DFT results

[vdW-DF-C09] MnAu4Ag [P4/mmm], (101) face, slab thickness = 9.4 Å (remark: not the ground state): largest local magnetic moment (spin contribution) = 4.092 μ_B
[MACE-MPA-0 (machine-learned potential)] MgHgZn2Se4 [I-42m], Ag substituting for Zn, 1 in 8: substitution energy E_sub = 1.39 eV
[PBEsol+D3(BJ)] MgZnGa [P-6m2], (11-20) face, slab thickness = 6.5 Å (remark: doubtful: it includes the strain energy of another functional's geometry): surface formation energy = 1.32 J/m²
[DFT-r2SCAN] NiBiF5 [C2/c], Sn replacing Bi (Sn_Bi), substitution level 1/4 (remark: not the ground state): substitution energy E_sub = 0.71 eV
[rMS-RPBEl] ZnHfO3 [R-3]: conduction-band effective mass = 0.41 m0
[MS1] YPdAl [Pnma], (001) face, slab thickness = 15.3 Å (remark: doubtful: it includes the strain energy of another functional's geometry): surface formation energy = 1.50 J/m²
[DFT-PBEsol] GdCoSi3 [I4mm], (100) surface, 6.0 Å film: calculated bandgap = 0.00 eV
[DFT (LDA)] CuPS [Pnma], neutral Cu interstitial, 24-atom cell: density of states N(E) averaged over approximately EF ± 0.4 eV = 0.108 states/eV per atom
[DFT-r2SCAN] In2GaTe2Se [Imm2]: volume = 27.1 Å3/atom
[DFT-HSE06] thortveitite-type dicalcium diarsenate [C2/m], (110) face, slab thickness = 11.1 Å (remark: doubtful: the cells may differ in a second way, such as a distortion that only some of them made, so their differences needn't come from the stated change): calculated bandgap = 5.67 eV
[r2SCAN+SOC] BaMgAg2In2 [C2/m], Rb replacing Ba (Rb_Ba), substitution level 1/4: density of states N(E) averaged over approximately EF ± 0.4 eV = 0.432 states/eV per atom
[DFT-r2SCAN] CaNi2In2 [I4/mmm], (100) face, slab thickness = 6.5 Å: nearest-neighbor distance averaged over all atoms = 2.562 Å, vertical distance between the film's topmost and bottommost nuclei = 4.591 Å, closest atom–atom distance = 2.248 Å
[DFT (LDA)] ScAuAgGa [F-43m], (110) face, slab thickness = 4.6 Å: electron work function = 4.38 eV
[DFT-r2SCAN] Ca2RuRh3Si4 [P-4m2]: density of states N(E) averaged over approximately EF ± 0.4 eV = 0.360 states/eV per atom
[DFT-HSE06] AgZn4 [C2/m], (110) surface, 10.5 Å film: calculated bandgap = 0.00 eV
[PET-MAD-S 1.6 (machine-learned potential)] Rb2NaRhBr6 [P-3m1]: Voigt–Reuss–Hill shear modulus = 6.57 GPa, isotropic Young's modulus in the Voigt–Reuss–Hill (VRH) scheme = 16.44 GPa, c11 = 25.34 GPa, c12 = 7.48 GPa, c13 = 2.89 GPa, c33 = 22.88 GPa